We ran HSE06 on TaCrMg2N4 [P2/m, No. 10] (ε_[100] = +0.75%, uniaxial) and found that its longest distance from Mg to its first shell of neighbours is 2.220 Å and its mean transverse strain is -0.127 %.
We ran r²SCAN on Cu4MgCaSr2Sb4 [C2/m, No. 12] (biaxially strained by +1% in the (001) plane) and found that its longest distance from Mg to its first shell of neighbours is 3.233 Å and its strain normal to the (001) plane is -0.589 %.
We ran r²SCAN on HP-clinoenstatite MgSiO3 (biaxially strained by +2% in the (100) plane) and found that its longest distance from Mg to its first shell of neighbours is 2.494 Å and its strain normal to the (100) plane is -0.514 %.
We ran HSE06 on TiMg2SiN4 [Pmn2_1, No. 31] (biaxially strained by +1.5% in the (001) plane) and found that its longest distance from Mg to its first shell of neighbours is 2.134 Å and its strain normal to the (001) plane is -1.650 %.
We ran HSE06 on Mg2C3 [Pnnm, No. 58] (biaxially strained by +2% in the (001) plane) and found that its longest distance from Mg to its first shell of neighbours is 2.530 Å and its strain normal to the (001) plane is -1.439 %.
We ran r²SCAN on MgCd2Zn3Te6 [Cm] (-0.75% biaxial strain in the (010) plane) and found that its longest distance from Mg to its first shell of neighbours is 2.783 Å and its strain normal to the (010) plane is 0.634 %.
We ran r²SCAN on Mg4TeSeS10 [P-1] (at 1 GPa) and found that its longest distance from Mg to its first shell of neighbours is 3.100 Å and its change in volume is -2.124 %.
We ran r²SCAN on Mg2BaSi2O7 [C2/c, No. 15] (biaxially strained by +3% in the (001) plane) and found that its longest distance from Mg to its first shell of neighbours is 2.298 Å and its strain normal to the (001) plane is -2.225 %.
When Na4ZnMgSi2Se8 [Amm2, No. 38] (P = 1 GPa) is calculated with HSE06, the longest distance from Mg to its first shell of neighbours is 2.577 Å and the change in volume is -2.632 %.
We ran r²SCAN on MgGaZn2 [Pmma, No. 51] (ε_[001] = -2%, uniaxial) and found that its longest distance from Mg to its first shell of neighbours is 3.056 Å and its mean transverse strain is 0.649 %.
When MgZrF6 [P4/mmm] (+2.4% biaxial strain in the (001) plane) is calculated with HSE06 (remark: doubtful), the longest distance from Mg to its first shell of neighbours is 2.129 Å.
When Mg2GeSiO6 [Cc, No. 9] (ε_[001] = +1.2%, uniaxial) is calculated with r²SCAN, the longest distance from Mg to its first shell of neighbours is 2.470 Å and the mean transverse strain is -0.196 %.